{"compound": "ScNi5Ge2", "space_group": "Immm, No. 71", "method": "r2SCAN", "bulk resistivity times mean free path along the axis where the product is largest [×10⁻¹⁶ Ω m²]": 22.0}